[scattering in proportion to the density of states in r2SCAN with spin-orbit coupling] Rb3Ag3P2 (R-3m, rhombohedral), temperature: 600, doping: 19: S (ne = 10¹⁹ cm⁻³, T = 600 K, τ⁻¹ ∝ DOS) = -226 uV/K, Seebeck coefficient at 600 K and a hole concentration of 10¹⁹ cm⁻³ (scattering rate proportional to the DOS) = 428 uV/K
[Boltzmann transport with scattering in proportion to the density of states (r2SCAN's bands fitted to HSE06's, with spin-orbit coupling)] ordered Cd0.5Zn0.5GeP2 (I-4, tetragonal), temperature: 600, bands: hse06, doping: 19: S (ne = 10¹⁹ cm⁻³, T = 600 K, τ⁻¹ ∝ DOS) = -237 uV/K, Seebeck coefficient at 600 K and a hole concentration of 10¹⁹ cm⁻³ (scattering rate proportional to the DOS) = 307 uV/K
[Boltzmann transport with scattering in proportion to the density of states (r2SCAN's bands fitted to HSE06's, with spin-orbit coupling)] Sb2Te2S (R-3m, rhombohedral), temperature: 600, bands: hse06, doping: 19: S (ne = 10¹⁹ cm⁻³, T = 600 K, τ⁻¹ ∝ DOS) = -205 uV/K, Seebeck coefficient at 600 K and a hole concentration of 10¹⁹ cm⁻³ (scattering rate proportional to the DOS) = 126 uV/K
[Boltzmann transport with scattering in proportion to the density of states (r2SCAN's bands fitted to HSE06's, with spin-orbit coupling)] indium(II) telluride (InTe) (P6_3/mmc, hexagonal), temperature: 600, bands: hse06, doping: 19: S (ne = 10¹⁹ cm⁻³, T = 600 K, τ⁻¹ ∝ DOS) = -273 uV/K, Seebeck coefficient at 600 K and a hole concentration of 10¹⁹ cm⁻³ (scattering rate proportional to the DOS) = 208 uV/K